Calculated properties

According to optB88-vdW//rev-vdW-DF2, the bimolecular surface reaction of Al(CH₃)₃ and MoF₆ adsorbates to Al(CH₃)₃F and MoF₅ adsorbates on the (111) face of molybdenum (remark: this method puts whole depositions too far uphill) has a reaction energy (each species adsorbed separately) of -1.28 eV.
At the DFT-r2SCAN level, wurtzite ZnO with Li on 8.33% of the cation sites and compensating vacancies on 4.17% of the O sites (stress-free, one quasi-random Zn44Li4O46 cell, uniform polarization reversal through the layered hexagonal structure) (remark: not checked against measurements) shows a switching barrier of 91.8 meV per formula unit, an energy of the reversed state relative to the start, with the dopants left in place of 16.0 meV per formula unit and a spontaneous polarization (half the charge switched along c) of 80.7 μC/cm².
According to DFT-HSE06, the C-H pair (C_O–Hᵢ) in hafnium zirconate in Pc (2Hf+2Zr-coordinated O site (mean 2.19 Å), net spin polarization 1 μB in the 0 charge state and 0 μB in the -1 charge state, 0 state taken in its metastable configuration) (remark: one charge is never the lowest (negative U)) has a transition level above valence band (0/-1) of 2.47 eV and a transition level below conduction band (0/-1) of 3.15 eV.
According to PBEsol ΔSCF on r2SCAN+rVV10 geometries, a C atom (bonded to 3 H and Si; one of 6 alike) of intact adsorbed SiMe3(NHSiMe3) on F-terminated amorphous HfO₂ (6.7 F nm⁻²) (θ = 0.84 nm⁻²) (remark: its lab check passed, but had no case like this; one small patch, and a learned potential made the glass; the surface is metastable, as it has a lower form) has a core-level C 1s binding energy (from the vacuum level of the adsorbate-free surface, calibrated to one measured line) of 289.84 eV.
At the RPBE on r2SCAN geometries level, an extra Mg atom in amorphous W39Si23N38 (relaxed from the largest voids, mean over sites) (remark: not checked against measurements; a learned potential made the glass; the glass settled further at some sites) shows a solution energy (against bulk Mg) of -0.83 eV.
At the ωB97M-V//ωB97X-D3(BJ) level, the gas-phase conversion of BBr₂F to BBrF₂ via protonolysis by HF with release of HBr (remark: this method missed its lab check on activation energies) shows an activation enthalpy at 298 K (from separated reactants, singlet path) of 41.3 kJ/mol.
At the r2SCAN+rVV10 level, one Kr atom in amorphous Si₃₆F₈O₆₈ representing fluorosilicate glass (SiOF) with 7 at.% F (at one cell's bottleneck, in a ring of 10 Si and 10 O atoms, centred 1.65 Å from the nearest atom of the undisturbed glass, closest contact Kr to F 2.71 Å, at the transition state) (remark: the glass is a bond-switching model) shows a Bader charge of Kr of 0.03 e, a largest displacement of an atom of the glass of 1.09 Å and a strain energy of the glass of 0.75 eV.
At the LAK on r2SCAN geometries level, an In atom (bonded to 5 O; 3.66 Å from the defect) at interstitial H (charge +1; as a hydroxyl; nearest metals In at 2.6 Å, In at 2.6 Å, In at 2.6 Å, In at 2.7 Å and In at 2.8 Å) in In₂O₃ with an amorphous structure (remark: such values missed their lab check, which had only other elements; a learned potential made the glass) shows a quadrupole coupling C_Q of ¹¹⁵In of -216 MHz.
According to PBEsol at r2SCAN's lattice, the C-H pair (C_As–Hᵢ) in cubic boron monoarsenide in F4̄3m (charge -1, C3v symmetry, local vibrational mode: the highest of 7 found about its light atoms, mainly a stretch of B-H) (remark: further local modes may be missing; rough, as the stretch pulls hard on its neighbours) has a harmonic wavenumber (64-site cell, one k-point) of 1586 cm-1.
According to r2SCAN with HSE06 band edges, I on P's site in GaAl3P4 in P-43m (an ordered alloy, in the growth that favours it most, with chemical potentials relative to the elements of -1.06 eV for I and -1.05 eV for P) (remark: not converged with the cell's size; not checked against measurements) has a formation energy with Fermi level at valence band top (charge +2) of -0.25 eV, a formation energy with Fermi level at valence band top (charge +1) of 1.68 eV, a formation energy with Fermi level at valence band top (charge 0) of 3.37 eV and a formation energy with Fermi level in mid gap of 2.06 eV.
At the LAK ΔSCF on r2SCAN geometries level, a Ga atom (neighbours O at 1.82, 1.87, 1.94, 1.95 and 2.05 Å; nearest metal Ga at 2.85 Å; 3.02 Å from the defect) at an O vacancy (charge +2; the missing O was bonded to 3 Ga; nearest metals Ga at 2.6 Å, Ga at 2.7 Å, Ga at 2.8 Å, Ga at 3.0 Å and Ga at 3.4 Å) in amorphous GaZnO_x (Ga/Zn = 5/1) (remark: not checked against measurements; a learned potential made the glass; without the cell's charged background, about 0.2 eV higher per unit of positive charge) shows a core-level Ga 2p binding-energy shift (relative to its element's mean in the defect-free film) of -0.17 eV.
According to HSE06 ΔSCF on r2SCAN+rVV10 geometries, an N atom (bonded to 2 C and Hf, and to Zr of the surface; one of 2 alike) of intact adsorbed Hf(NMe2)4 on hydroxylated (1̄11) surface of monoclinic ZrO₂ with 4.5 bridging OH groups per nm² (θ = 0.75 nm⁻²) (remark: its lab check passed, but had no case like this; a bond of the surface opens) has a core-level N 1s binding energy (from the vacuum level of the adsorbate-free surface, calibrated to one measured line) of 402.48 eV.